DFT results

Formula & Symmetry & Case & Theory & E$_{f}$ [eV per atom] \\
\hline
InGaSeTe & P3m1, trigonal & 2D form, 1 ML & rVV10 & -0.27 \\